First-principles data

InAl5As6 (space group R3), neutral In interstitial, 24-atom cell by MS0 (remark: doubtful) → total spin magnetic moment of the cell 0.446 μB, largest on-site spin moment 0.023 μB
antifluorite lithia, Fe_Li defect, substituted fraction x = 1/32 by PBEsol → total spin magnetic moment of the cell 3 μB, largest on-site spin moment 2.362 μB
zinc-blende AlP (space group F-43m), Ir substituting for Al, 1 in 27 by r2SCAN (remark: doubtful) → total spin magnetic moment of the cell 0.250 μB, largest on-site spin moment 0.080 μB
Ba2V3O9 (space group P21), Ge_O defect (site 7 of 9), substituted fraction x = 1/18 by optB86b-vdW → total spin magnetic moment of the cell 2 μB, largest on-site spin moment 1.504 μB